CTe2 in Pa-3 / B3LYP / calculated minimum direct band gap: 2.371 eV